[harmonic transition-state theory on optB88-vdW//rev-vdW-DF2] CHCCH(CH)O* → CHCHO* + CHC* on Ir(100) (remark: the same calculation in rev-vdW-DF2 missed its lab check on barriers): log10 k_fwd (s⁻¹) at 200 °C = 7.2, log10 k_fwd (s⁻¹) at 300 °C = 8.4, log10 k_fwd (s⁻¹) at 400 °C = 9.2, common logarithm of the rate constant of the back reaction in s⁻¹ per site, at 300 °C and unit coverages = 0.7
[harmonic transition-state theory on rev-vdW-DF2] surface reaction Ni(CH3N(CH2)CH2CH2N(CH3)CH3)Cl2(ads) → NiCl2(ads) + CH3N(CH2)CH2CH2N(CH3)CH3(ads) on Al-terminated Ni2Al3(10-11) (remark: this method missed its lab check on barriers): log10 k_fwd (s⁻¹) at 200 °C = 7.2, log10 k_fwd (s⁻¹) at 300 °C = 8.3, log10 k_fwd (s⁻¹) at 400 °C = 9.0, common logarithm of the rate constant of the back reaction in s⁻¹ per site, at 300 °C and unit coverages = 4.1
[harmonic transition-state theory on RPBE//rev-vdW-DF2] the reaction NHNH* → 2 NH* on Rh(100): log10 k_fwd (s⁻¹) at 200 °C = 5.4, log10 k_fwd (s⁻¹) at 300 °C = 6.8, log10 k_fwd (s⁻¹) at 400 °C = 7.8, common logarithm of the rate constant of the back reaction in s⁻¹ per site, at 300 °C and unit coverages = -2.6, log10 of the reactive sticking probability at 300 °C = 0.0
[harmonic transition-state theory on rev-vdW-DF2] the reaction Ru(CO)4* → Ru(CO)3* + CO* on Ru/Si-terminated CsCl-type RuSi(110) precovered with 4.1 I per nm², 0.97 nm² cell (remark: this method missed its lab check on clean surfaces' barriers; the saddle has no imaginary mode on a rigid slab; the saddle is mainly another motion than the bond's breaking; may be too fast, as any rise to the separated fragments isn't counted): log10 k_fwd (s⁻¹) at 200 °C = 7.7, log10 k_fwd (s⁻¹) at 300 °C = 8.5, log10 k_fwd (s⁻¹) at 400 °C = 9.1, log10 of the reactive uptake coefficient at 300 °C, excluding site blocking by the layer = 0.0
[harmonic transition-state theory on RPBE//rev-vdW-DF2] decomposition of surface-bound (CH3)3CNH2 to surface-bound (CH3)3CNH and H on Mo(110) with 10.7 coadsorbed NH per nm², 1.12 nm² cell (remark: may be too fast, as any rise to the separated fragments isn't counted; the reactant is unbound in this method, so this means little): log10 k_fwd (s⁻¹) at 200 °C = 0.6, log10 k_fwd (s⁻¹) at 300 °C = 2.8, log10 k_fwd (s⁻¹) at 400 °C = 4.4
[harmonic transition-state theory on RPBE//rev-vdW-DF2] ZrF4* + AlCl3* → AlCl3F* + ZrF3* over Al-terminated ZrAl3(110) in the D0_23 structure: log10 of the forward rate constant in s⁻¹ at 200 °C, per site at unit coverages = 0.4, log10 of the forward rate constant in s⁻¹ at 300 °C, per site at unit coverages = 2.6, log10 of the forward rate constant in s⁻¹ at 400 °C, per site at unit coverages = 4.2, common logarithm of the rate constant of the back reaction in s⁻¹ per site, at 300 °C and unit coverages = 9.6
[harmonic transition-state theory on r2SCAN+rVV10//rev-vdW-DF2] formation of HN(CH3)2* and Hf* from Hf(N(CH3)2)* and H* on the Hf/N-terminated (100) surface of HfN (remark: the same calculation in rev-vdW-DF2 missed its lab check on barriers; the saddle is only one stage's, and another may be higher; DFT didn't follow the whole path): log10 of the forward rate constant in s⁻¹ at 200 °C, per site at unit coverages = -11.5, log10 of the forward rate constant in s⁻¹ at 300 °C, per site at unit coverages = -7.2, log10 of the forward rate constant in s⁻¹ at 400 °C, per site at unit coverages = -4.2, common logarithm of the rate constant of the back reaction in s⁻¹ per site, at 300 °C and unit coverages = 8.3
[harmonic transition-state theory on RPBE//rev-vdW-DF2] reaction ScCp2Cl* → Sc(cyclo[CCHCHCHCH])CpCl* + H* on Al/Sc-terminated Al3Sc(111) precovered with 5.4 C2H5 per nm², 2.03 nm² cell (remark: the barrier may be too high, as the path starts above the reactants' lowest state; may be too fast, as any rise to the separated fragments isn't counted; the reactant is unbound in this method, so this means little): log10 k_fwd (s⁻¹) at 200 °C = -21.6, log10 k_fwd (s⁻¹) at 300 °C = -15.6, log10 k_fwd (s⁻¹) at 400 °C = -11.4